crystal	system	functional	remark	passivation reaction energy (negative if exothermic) exchanging atoms with N2 molecules and O2 molecules (Fermi level at mid-gap of orthorhombic Hf0.5Zr0.5O2) [eV]
O vacancy with 2 N in place of 2 O beside it near the interface of orthorhombic Hf0.5Zr0.5O2(100) on amorphous Al2O3	z = 0.7 Å into amorphous Al$_2$O$_3$, with z = 0 at interface 1	HISS	one site in one model; a lower structure may be missing; not checked against measurements	9.19